formula & space group & case & functional & remark & result \\
\hline
HfCp2Me2 adsorbed on Si(100)-(2×1), with one Cl on each dimer atom & - & coverage 0.85 per nm², intact & r2SCAN+rVV10 & not checked against measurements; at best metastable, as a reacted form is lower in r2SCAN+rVV10 & adsorption energy, negative when adsorption is favourable -0.52 eV \\
gas-phase oxidative addition CoCp(CO) + HI → CoHCpI(CO) & - & - & PW6B95-D3(BJ)//ωB97X-D3(BJ) & the same calculation in ωB97M-V missed its lab check on activation energies & 298 K activation enthalpy for the triplet channel measured from the separated-reactant asymptote -10.4 kJ mol⁻¹ \\
Te + Re system (two neutral atoms in free space) & - & lowest electronic state identified & scalar-relativistic r2SCAN & - & E(HOMO) at a distance of 1.5 Å -4.72 eV; E(HOMO) at a distance of 1.6 Å -4.34 eV; E(HOMO) at a distance of 1.8 Å -3.95 eV; E(HOMO) at a distance of 2 Å -4.58 eV; E(HOMO) at a distance of 2.2 Å -4.78 eV; E(HOMO) at a distance of 2.4 Å -4.96 eV \\
clean Ru(0001) surface & - & O atom (bonded to 3 Ru of the surface; one of 3 alike) of reacted O3 (split into 3 × O (on Ru)), adsorbed at an areal density of 0.99/nm² & PBEsol ΔSCF on r2SCAN+rVV10 geometries & not checked against measurements; other products may be lower & O 1s BE shift vs. O bound to O in O$_{3}$(g), with the adsorbate-free surface's work function added -6.11 eV \\
MoSi$_{2}$ (moly disilicide) & I4/mmm, no. 139 & freestanding 1.95 nm (001) film, atomic layers: 15, termination: Si on Mo (both surfaces), as-cut outer layer spacing: 1.29 Å & RPBE on rescaled r2SCAN geometries & this method missed its lab check on elements' work functions & WF 4.42 eV \\
amorphous InGaZnO4 (cooled at 270 K/ps) & - & Zn atom (bonded to 4 O at 1.86 to 2.04 Å), defect-free, quenched sample 4 & LAK on r2SCAN geometries & such values missed their lab check; a learned potential made the glass & QCC C_Q for Zn-67 -23.9 MHz \\
gaseous EtCOOH & - & name: propionic acid & ωB97M-V//ωB97X-D3(BJ) & - & cation energy change on optimisation from the neutral molecule's geometry -0.33 eV \\
the reaction SiF2I2* → SiFI2* + F* on Ni/Si-terminated NiSi(111) & - & - & rev-vdW-DF2 & not checked against measurements & ΔE of reaction with adsorbates at infinite separation -1.45 eV \\
C & Fd-3m & interstitial N, charge +1, C2 but nearly C2v symmetry & RPBE at r2SCAN's lattice & - & defect bond length d_N-C (shortest) 1.262 Å \\
Ga(NMe2)3 adsorbed on hydroxylated α-Al2O3(0001), with 15.3 bridging OH per nm² & - & coverage 0.73 per nm², intact & HSE06-D3//r2SCAN+rVV10 & not checked against measurements; counts from the monomer, though the vapour can be largely dimers & adsorption energy, negative when adsorption is favourable -1.72 eV \\
Rh2 cluster adsorbed on clean MgO(100) & - & most favorable lying-down configuration & r2SCAN+rVV10 & - & smallest Rh-Rh separation within the cluster 2.31 Å; nearest-neighbour distance to surface O 2.14 Å; Q$_{Bader}$ of the cluster -0.36 e; total Hirshfeld spin moment of the cluster 3.8 μ_B; E$_{adh}$, frozen free-cluster reference (positive = bound) 2.41 eV \\
Fe (elemental iron) & Im-3m, no. 229 & interstitial N (N$_{\mathrm{i}}$), FM, lowest-energy site, N coordinated by 6 Fe & RPBE & - & N Bader charge -1.21 e; QTAIM atomic basin volume of N 7.9 Å³; N site moment, m(N) 0.11 μ_B; total magnetic moment difference M$_{defect}$ − M$_{perfect}$ 0.4 μ_B \\
tetragonal (P42/nmc) ZrO$_{2}$:Gd with Gd at a cation-site fraction of 6.25% and compensating V_O at an O-site fraction of 1.56% & - & in-plane cell vectors of the polar phase's (001) plane scaled by -3% biaxial strain, own orientation of lowest energy, one special quasi-random Zr$_{30}$Gd$_{2}$O$_{63}$ cell & DFT-LDA & the same calculation in r2SCAN+rVV10 missed its lab check & mean static dielectric constant at fixed strain 30.9; static ε$_{r}$ normal to the film (constant strain, C$_{4}$ axis along the film normal) 23.0; ε$_{min}$^S (static, smallest principal value) 23.0; intermediate principal clamped static permittivity ε^S 34.4; largest eigenvalue of the static dielectric tensor at fixed strain 35.4 \\
SiOCH model surface of methylated a-SiO$_{2}$ (2.8 Si-CH$_{3}$/nm², 1.4 OH/nm²) & - & reaction O-H* + SiMe2Cl2 → O-SiMe2Cl* + HCl (SiMe2Cl2 = dichlorodimethylsilane), supercell area of 1.45 nm² & HSE06-D3(BJ)//r2SCAN+rVV10 & r2SCAN+rVV10 missed its lab check on barriers; one patch of a glass that a learned potential made; the slab may have a lower form & energy barrier with respect to the adsorbed state 1.16 eV; transition-state energy relative to the separated reactants 0.44 eV \\
O vacancy with 2 N in place of 2 O beside it near the interface of amorphous Al$_{2}$O$_{3}$ on amorphous InGa$_{3}$Zn$_{2}$O$_{8}$ & - & 0.3 Å into the a-InGa$_{3}$Zn$_{2}$O$_{8}$ from interface 1 & HSE06 hybrid DFT & one site in one model; a metastable level; this method missed its lab check & +1/0 trap level above the valence band edge of amorphous InGa$_{3}$Zn$_{2}$O$_{8}$ 1.97 eV \\
Au$_{5}$Rb & P6/mmm, no. 191 & cell and coordinates from the r²SCAN meta-GGA & r2SCAN meta-GGA & - & resistivity–mean free path product for transport along a, constant-λ approximation 23.2 ×10⁻¹⁶ Ω m²; product of bulk resistivity and electron mean free path for current along c, with constant mean free path 14.1 ×10⁻¹⁶ Ω m²; resistivity scaling figure of merit ρλ (constant-λ approximation, from orientation-averaged σ) 19.1 ×10⁻¹⁶ Ω m² \\